Simulation summary

According to r²SCAN, the vacancy Frank partial in gallium phosphide (F-43m, #216) (1/3⟨111⟩ partial dislocation, line along ⟨110⟩, fault in the (111) plane, core configuration of lowest energy found, periodic dipoles with 17 Å between cores) (remark: not checked against measurements) has a shortest Ga–P bond in the Ga dislocation core of 2.30 Å, a longest Ga–P bond length in the Ga dislocation core of 2.51 Å, a minimum Ga-Ga bond length at the Ga core of 2.45 Å and a d_max(Ga–Ga) at the Ga core of 2.50 Å.